According to ωB97M-V//ωB97X-D3(BJ), gaseous MnCp(CO)(N2) (name: carbonyl(cyclopentadienyl)(dinitrogen)manganese) (remark: not checked against measurements; spin-contaminated) has an anion vertical detachment energy of 0.93 eV.

At the ωB97M-V//ωB97X-D3(BJ) level, gaseous CoEt(CO)4 (name: tetracarbonyl(ethyl)cobalt) (remark: not checked against measurements; spin-contaminated) shows an anion vertical detachment energy (after anion rearrangement) of 2.34 eV.